* [Zr(C4H4O4)(OH)2(H2O)2](aq), octahedral, singlet, ligand bound by 2 carboxyl O; ligand, in any protonation state: succinate: B3LYP-D4/C-PCM with 12 explicit outer waters ⟨r(Zr–O_carboxyl)⟩ 2.133 Å, average Zr–O distance to the hydroxo ligands 1.982 Å, mean Zr–O(water) bond distance 2.275 Å, number of hydrogen bonds accepted from the solute by outer-shell water molecules 6, number of H-bonds accepted from outer-shell waters 7